Simulation summary

1. doubly H-occupied O vacancy in amorphous InGaZnO4, site average: DD-PBE0 + transition-state theory with r2SCAN prefactors (remark: a learned potential made the glass; not checked against measurements; a larger cell would probably lower r2SCAN's barrier at some sites) log10(Γ/s⁻¹) of the minimum-barrier 2 H(metal) → H2 transition, q = 0, T = 100 °C -4.4, log10(Γ/s⁻¹) of the minimum-barrier 2 H(metal) → H2 transition, q = 0, T = 250 °C 0.7, log10(Γ/s⁻¹) of the minimum-barrier 2 H(metal) → H2 transition, q = 0, T = 400 °C 3.5
2. two H trapped at one O vacancy in amorphous Ga–Zn–O with an Ga:Zn cation ratio of 1:5, site average: DD-PBE0 + transition-state theory with r2SCAN prefactors (remark: a learned potential made the glass; not checked against measurements) log10(Γ/s⁻¹) of the minimum-barrier 2 H(metal) → H2 transition, q = 0, T = 100 °C -11.8, log10(Γ/s⁻¹) of the minimum-barrier 2 H(metal) → H2 transition, q = 0, T = 250 °C -4.5, log10(Γ/s⁻¹) of the minimum-barrier 2 H(metal) → H2 transition, q = 0, T = 400 °C -0.4